{"formula": "amorphous In-Ga mixed oxide with a molar In-to-Ga ratio of 1:1", "case": "nearest metal to an H on metal at an O vacancy holding two H (charge 0)", "xc": "LAK on r2SCAN geometries", "remark": "such values missed their lab check, which had only other elements; a learned potential made the glass; some sites include a lasting rearrangement of the glass", "size of the quadrupole coupling C_Q of ¹¹⁵In (mean over 7 sites where that is In) [MHz]": 263, "size of the quadrupole coupling C_Q of ¹¹⁵In (lowest of 7 sites where that is In) [MHz]": 170, "size of the quadrupole coupling C_Q of ¹¹⁵In (highest of 7 sites where that is In) [MHz]": 436, "scatter (1σ) of the size of the quadrupole coupling C_Q of ¹¹⁵In (over 7 sites where that is In) [MHz]": 97}
{"formula": "underdense amorphous InGaZnO4 of density 5.24 g/cm³", "case": "metal atom (of those within 4 Å) whose 1s level changes most at interstitial H (charge +1)", "xc": "HSE06 on r2SCAN geometries", "remark": "such values missed their lab check, which had only other elements; a learned potential made the glass; most sites include a lasting rearrangement of the glass", "size of the quadrupole coupling C_Q of ¹¹⁵In (mean over 7 sites where that is In) [MHz]": 261, "size of the quadrupole coupling C_Q of ¹¹⁵In (lowest of 7 sites where that is In) [MHz]": 157, "size of the quadrupole coupling C_Q of ¹¹⁵In (highest of 7 sites where that is In) [MHz]": 378, "scatter (1σ) of the size of the quadrupole coupling C_Q of ¹¹⁵In (over 7 sites where that is In) [MHz]": 64}
{"formula": "amorphous In-Zn oxide (In:Zn = 1:1)", "case": "metal with a share of the trapped electrons at an O vacancy (charge 0)", "xc": "LAK on r2SCAN geometries", "remark": "such values missed their lab check, which had only other elements; a learned potential made the glass; some sites may ionize in a larger cell; some sites aren't minima in HSE06; some sites include a lasting rearrangement of the glass", "size of the quadrupole coupling C_Q of ¹¹⁵In (mean over the 6 sites where it's bonded to 5 O) [MHz]": 183}
{"formula": "amorphous 3:1:1 indium-gallium-zinc oxide", "case": "metal atom (of those within 4 Å) whose 1s level changes most at an O vacancy (charge +2)", "xc": "LAK on r2SCAN geometries", "remark": "such values missed their lab check, which had only other elements; a learned potential made the glass; some sites aren't minima in HSE06; some sites include a lasting rearrangement of the glass", "size of the quadrupole coupling C_Q of ¹¹⁵In (mean over 23 sites where that is In) [MHz]": 288, "size of the quadrupole coupling C_Q of ¹¹⁵In (lowest of 23 sites where that is In) [MHz]": 115, "size of the quadrupole coupling C_Q of ¹¹⁵In (highest of 23 sites where that is In) [MHz]": 634, "scatter (1σ) of the size of the quadrupole coupling C_Q of ¹¹⁵In (over 23 sites where that is In) [MHz]": 117, "size of the quadrupole coupling C_Q of ¹¹⁵In (mean over the 8 sites where it's bonded to 4 O) [MHz]": 344, "size of the quadrupole coupling C_Q of ¹¹⁵In (mean over the 14 sites where it's bonded to 5 O) [MHz]": 265}